{"formula": "a 5-atom Sb cluster on Ir(111)", "case": "unreacted with the surface", "xc": "r2SCAN+rVV10", "remark": "this method missed its lab check; the program warned about an electronic state", "energy of the heaped or upright form relative to the flat-lying form [eV]": 3.38}
{"formula": "Ta_2/β-Si3N4(0001) (bare surface)", "case": "unreacted on the surface", "xc": "HSE06+D3(BJ)//r2SCAN+rVV10", "remark": "the same calculation in r2SCAN+rVV10 missed its lab check; an atom lies within the surface; the surface is metastable, as it has a lower form; the flat form isn't level", "energy of the heaped or upright form relative to the flat-lying form [eV]": 0.25}
{"formula": "Re5 cluster adsorbed on clean TiC(100)", "case": "unreacted on the surface", "xc": "r2SCAN+rVV10", "remark": "this method missed its lab check", "energy of the heaped or upright form relative to the flat-lying form [eV]": -0.03}
{"formula": "molybdenum 3-mer on clean hexagonal La2O3(0001)", "case": "unreacted on the surface", "xc": "PBEsol", "remark": "the same calculation in r2SCAN+rVV10 missed its lab check", "energy of the heaped or upright form relative to the flat-lying form [eV]": 1.50}
{"formula": "Nb4 cluster adsorbed on clean TaC(100)", "case": "unreacted on the surface", "xc": "r2SCAN+rVV10", "remark": "this method missed its lab check; the program warned about an electronic state", "energy of the heaped or upright form relative to the flat-lying form [eV]": 3.24}
{"formula": "4-atom Co cluster on the bare, p(2×2)-reconstructed Si(100) surface with buckled dimers", "case": "unreacted on the surface", "xc": "PBEsol", "remark": "the same calculation in r2SCAN+rVV10 missed its lab check; an atom lies within the surface; may include a change of the surface itself; the two forms lie at unlike depths, so it's no preference of shape; rests on an intact structure that is metastable against reacting with the surface; its magnetic state differs between methods; the flat form isn't level", "energy of the heaped or upright form relative to the flat-lying form [eV]": 3.07}
{"formula": "3-atom Sn nucleus on a substrate-free MoS2 monolayer with one S vacancy for every 16 top S sites", "case": "unreacted on the surface", "xc": "r2SCAN+rVV10", "remark": "this method missed its lab check; the flat form isn't level", "energy of the heaped or upright form relative to the flat-lying form [eV]": 0.28}
{"formula": "monolayer MoSe2 with an adsorbed Ta_2 cluster", "case": "unreacted on the surface", "xc": "PBEsol", "remark": "the same calculation in r2SCAN+rVV10 missed its lab check; rests on an intact structure that is metastable against reacting with the surface; the flat form isn't level", "energy of the heaped or upright form relative to the flat-lying form [eV]": 1.32}
{"formula": "a 6-atom Zn cluster on Cu(100)", "case": "unreacted with the surface", "xc": "PBEsol", "remark": "the same calculation in r2SCAN+rVV10 missed its lab check; a larger cell may hold a lower, longer shape", "energy of the heaped or upright form relative to the flat-lying form [eV]": 0.63}
{"formula": "Fe6 cluster adsorbed on clean MgO(100)", "case": "unreacted on the surface", "xc": "PBEsol", "remark": "the same calculation in r2SCAN+rVV10 missed its lab check; the flat form isn't level", "energy of the heaped or upright form relative to the flat-lying form [eV]": -1.89}
{"formula": "Pt2 cluster adsorbed on clean RuO2(110)", "case": "unreacted on the surface", "xc": "RPBE", "remark": "the same calculation in r2SCAN+rVV10 missed its lab check; the slab's magnetism may be an artefact; the heaped form may be barely stable, or a saddle", "energy of the heaped or upright form relative to the flat-lying form [eV]": 1.50}
{"formula": "Zn ad-cluster of 6 atoms on Ag(111)", "case": "unreacted on the surface", "xc": "r2SCAN+rVV10", "remark": "this method missed its lab check", "energy of the heaped or upright form relative to the flat-lying form [eV]": 0.05}
{"formula": "3-atom Al cluster on TiN(111) terminated by a complete F layer at the positions of the next N layer", "case": "unreacted on the surface", "xc": "RPBE", "remark": "the same calculation in r2SCAN+rVV10 missed its lab check; a lower flat form between the capping groups may have been missed; rests on an intact structure that is metastable against reacting with the surface; the flat form may be barely stable, or a saddle; an idealized termination", "energy of the heaped or upright form relative to the flat-lying form [eV]": -0.13}
{"formula": "adsorbed Ir cluster of 5 atoms on fluorinated alpha-Al2O3 (0001) having 15.3 F/nm² in bridging positions", "case": "unreacted on the surface", "xc": "rev-vdW-DF2", "remark": "the same calculation in r2SCAN+rVV10 missed its lab check; the flat form isn't level", "energy of the heaped or upright form relative to the flat-lying form [eV]": 0.01}
{"formula": "Al4 cluster adsorbed on clean RuAl(110)", "case": "unreacted on the surface", "xc": "RPBE", "remark": "the same calculation in r2SCAN+rVV10 missed its lab check; a larger cell may hold a lower, longer shape", "energy of the heaped or upright form relative to the flat-lying form [eV]": 0.94}
{"formula": "a 6-atom Ni cluster on bare CoSi2(111), ending in a Si-Co-Si trilayer", "case": "unreacted with the surface", "xc": "r2SCAN+rVV10", "remark": "this method missed its lab check; a larger cell may hold a lower, longer shape; rests on an intact structure that is metastable against reacting with the surface; the flat form isn't level", "energy of the heaped or upright form relative to the flat-lying form [eV]": 2.13}